{"compound": "cubic SnRu2Mg", "space_group": "Fm-3m", "method": "DFT (r2SCAN)", "nearest neighbours (Mg–Ru) [Å]": 2.72, "nearest neighbours (Ru–Sn) [Å]": 2.72}
{"compound": "tetragonal CuCoLa2N", "space_group": "P4/mmm", "method": "DFT (r2SCAN)", "nearest neighbours (Co–N) [Å]": 1.82, "nearest neighbours (La–N) [Å]": 2.60, "nearest neighbours (La–Cu) [Å]": 3.18}
{"compound": "monoclinic FeSbP2O8", "space_group": "P21/m", "method": "r2SCAN+U+rVV10", "nearest neighbours (P–O) [Å]": 1.52, "nearest neighbours (Fe–O) [Å]": 1.88, "nearest neighbours (Sb–O) [Å]": 1.98}
{"compound": "orthorhombic Ti5As2S", "space_group": "Pbam", "method": "DFT (r2SCAN)", "nearest neighbours (Ti–S) [Å]": 2.31, "nearest neighbours (Ti–As) [Å]": 2.58}